Crystal & Space group & Case & Method & Remark & Result & experiment \\
\hline
Sc2FePd & P4/mmm & - & LDA & - & electronic DOS in a window of about ±0.4 eV centered on the Fermi energy 0.587 states/eV per atom & - \\
Cd7 S2 Se3 Te2 & No. 8 & tellurium-site antimony (site 2 of 2), 1 out of 6 & HSE06 & - & theoretical maximum bandgap in the neighbourhood of the Fermi energy 0.240 eV; theoretical HOMO-LUMO gap 0.000 eV & - \\
Ca6 Se1 Te5 & No. 12 & tellurium-site bismuth (site 1 of 3), 1 out of 20 & PET-OMat-S (machine-learned potential) & - & energy of substitution 2.4 eV & - \\
Ag3 Mg1 Zn3 & No. 176 & - & PET-MAD-S 1.6 (machine-learned potential) & - & bulk modulus B 84 GPa & - \\
Cd1 S3 Zn2 (100) & No. 44 & thickness t = 7.7 Å & rev-vdW-DF2 & - & electron affinity χ 4.1 eV & - \\
Cu2O & P43212 & (101) surface, 3.5 Å film & r2SCAN & - & average nearest-neighbor distance ⟨d$_{NN}$⟩ 1.843 Å; vertical distance between the film's topmost and bottommost nuclei 2.892 Å; minimum atomic pair distance r$_{min}$ 1.808 Å & - \\
VCrB2 & Amm2 & neutral V vacancy, 28-atom cell, from the pure elements & PBEsol & - & formation energy E$_f$ 3.8 eV & - \\
Hg1 Pd1 & No. 198 & - & PET-MAD-S 1.6 (machine-learned potential) & - & formation enthalpy -0.1 eV per atom & Hg1 Pd1 (P4/mmm): formation enthalpy = -11.3 kcal/mol \\
Al2 Au3 Ni1 Zr2 & No. 156 & - & r2SCAN & - & formation enthalpy -0.6 eV per atom & - \\
Hf5Si3 & P63/mcm & Co substituting for Si, 1 in 12 & mBEEF & doubtful: it includes the strain energy of another functional's geometry & energy of substitution 1.9 eV & - \\
Cd3 Mg1 O4 & No. 65 & neutral vacant magnesium site, 32 atoms per supercell & r2SCAN & - & mean outward NN displacement Δr around the defect 0.252 Å; largest displacement of a host atom 0.254 Å & - \\
Cu3 In1 (0001) & No. 194 & thickness t = 10.7 Å & r2SCAN & - & electronic DOS in a window of about ±0.2 eV centered on the Fermi energy 0.341 states/eV per atom & - \\
O6 Sn1 Sr1 Te1 (11$\bar{2}$0) & No. 149 & thickness t = 8.0 Å & SCAN+rVV10 & doubtful: it includes the strain energy of another functional's geometry & γ$_{surf}$ 1.5 J m⁻² & - \\
SrRu2O6 & P-31m & Si substituting for O, 5.56% Si & r2SCAN & - & c-axis length 5.083 Å; mean dopant–neighbour distance over the 2 closest atoms 1.635 Å; volumetric strain based on volume per atom -0.720 % & - \\
Br1 Cl1 O8 Sb4 Y2 & No. 139 & - & SevenNet-0 (machine-learned potential) & - & Hill-averaged shear modulus G$_H$ 28.61 GPa; E$_{VRH}$ 74.55 GPa; C$_{11}$ 195.6 GPa; C$_{12}$ 38.30 GPa; C$_{13}$ 26.43 GPa; C$_{33}$ 67.93 GPa & - \\
O6 Sc1 Ta1 Zr1 (100) & No. 102 & thickness t = 7.2 Å & HSE06 & - & γ$_{surf}$ 1.2 J m⁻² & - \\
thortveitite-type In$_2$Ge$_2$O$_7$ & No. 12 & germanium-site tellurium, 1 out of 6 & DD-PBE0 & - & theoretical maximum bandgap in the neighbourhood of the Fermi energy 3.549 eV; theoretical HOMO-LUMO gap 3.549 eV & undoped In2Ge2O7 (C2/m): band gap = 4.43 eV \\
Co1 Si1 Ti1 & No. 189 & - & LAK & - & reflectance at 589 nm 54.77 %; index of refraction at 589 nm 3.910; k at 589 nm 3.236; index of refraction at 193 nm 2.140; k at 193 nm 1.706 & - \\
β-Ga$_2$O$_3$ & - & gallium-site iron (6-fold site), 1 out of 16 & HSE06 & - & theoretical maximum bandgap in the neighbourhood of the Fermi energy 4.099 eV; theoretical HOMO-LUMO gap 4.099 eV; total spin magnetic moment of the cell 5 μB; maximum atom-resolved spin moment 4.165 μB & undoped Ga2O3 (C2/m): band gap = 4.9 eV (bulk) \\
InSb-IV & Cmcm & (110) surface, 4.3 Å film & MS1 & doubtful: it includes the strain energy of another functional's geometry & γ$_{surf}$ 0.4 J m⁻² & - \\
Cd6 S1 Te6 Zn1 & No. 1 & cadmium-site aluminum (site 3 of 6), 1 out of 12 & PBEsol & - & energy of substitution 0.8 eV & - \\
Ge1 La3 N1 & No. 127 & - & r2SCAN+rVV10+SOC & - & electronic DOS in a window of about ±0.2 eV centered on the Fermi energy 0.790 states/eV per atom & - \\
ScNiAl4 & P21/m & (110) surface, 7.6 Å film & BEEF-vdW & - & workfunction 4.2 eV & - \\
Al3 Ga5 P8 & No. 25 & neutral vacant phosphorus site (site 2 of 5), 32 atoms per supercell & PBEsol+D3(BJ) & doubtful: the moment doesn't fit the electron count, so bands are partly filled on this k-mesh & total spin magnetic moment of the cell 0.888 μB; maximum atom-resolved spin moment 0.087 μB & - \\
AsSeCl & - & neutral Cl vacancy in a sheet, 36-atom cell & HSE06 & - & theoretical maximum bandgap in the neighbourhood of the Fermi energy 0.812 eV; total spin magnetic moment of the cell 1 μB; maximum atom-resolved spin moment 0.100 μB & - \\
delafossite PdCoO$_2$ & - & palladium-site hafnium, 1 out of 7 & r2SCAN & doubtful & energy of substitution -3.8 eV & - \\
C4 Nb1 Ta1 Ti2 & No. 139 & carbon-site phosphorus (next to 2 Nb, 2 Ta and 2 Ti), 1 out of 16 & MS1 & doubtful: it includes the strain energy of another functional's geometry & energy of substitution 1.9 eV & - \\
Ca4Cu3NiSi8 & C2/m & - & HISS & - & volume per atom 18 Å^3/atom & - \\
In2 N6 Sc3 Y1 & No. 6 & indium-site lead (site 2 of 2), 1 out of 4 & optB86b-vdW & - & theoretical maximum bandgap in the neighbourhood of the Fermi energy 0.905 eV; theoretical HOMO-LUMO gap 0.000 eV & - \\
YbMgSn & P31m & In substituting for Sn (next to 3 Mg and 6 Yb), 1 in 9 & SevenNet-0 (machine-learned potential) & - & energy of substitution 0.7 eV & - \\
Pd3Nb6S16Br2 & P1 & far pair & rVV10 & - & electronic DOS in a window of about ±0.4 eV centered on the Fermi energy 0.246 states/eV per atom & - \\
pyrite-type FeTe$_2$ (001) & No. 205 & thickness t = 9.3 Å & HISS & - & theoretical min. direct gap 2.129 eV & - \\